When In randomly substituted for Si in titanium disilicide (TiSi₂) (Fddd) (concentration 4% on the silicon sublattice, 2.9 per 100 sites overall) is calculated with PBEsol, the closest In···In contact is 2.70 angstrom, the shortest In–Ti distance is 2.64 angstrom, the shortest In–Si distance is 2.59 angstrom, the closest Ti···Ti contact is 2.96 angstrom, the shortest Ti–Si distance is 2.46 angstrom and the closest Si···Si contact is 2.44 angstrom.